First-principles data

compound & symmetry & method & magnetic moment [Bohr magnetons per atom] \\
\hline
Ti12Hf3Ba16SiO48 & I4mm, tetragonal & hybrid DFT (HSE06) & 0.00 \\